DFT results

Formula & Symmetry & Case & Method & Mean atomic volume [A^3/atom] \\
\hline
ZrPtNi$_4$ & F-43m & - & EAM (force field) & 12.7 \\
BaGa$_2$SiSe$_6$ & P1 & - & DFT (PBEsol) & 25.8 \\
ordered SnSe$_{0.75}$S$_{1.25}$ & Cm & - & rVV10 & 24.9 \\
MgTlO$_6$Br & P312 & - & vdW-DF-cx & 12.0 \\
MoZr$_3$STe$_7$ & P3m1 & - & r²SCAN+rVV10 & 28.3 \\
CaYPd$_4$In$_2$ & P-6m2 & - & TM & 20.1 \\
Sr2ZnAl6 & C2/m & - & HISS & 21.7 \\
In$_2$Al$_2$SbAs$_3$ & P-4m2 & uniaxial strain ε = -1.5% along [001] & DFT (PBEsol) & 26.6 \\
LaPt$_3$Al$_2$ & P6/mmm & - & PET-OMAD-S (machine-learned potential) & 17.9 \\
Mg3ZnO4 & Pmm2 & +1.5% biaxial strain in the (001) plane & DFT (r2SCAN) & 11.2 \\
BaSr$_3$Mg$_2$SbAs$_3$ & Cm & - & DFT (PBEsol) & 30.3 \\
Hg$_7$Se$_6$Te & R3m & - & DFT (r2SCAN) & 30.4 \\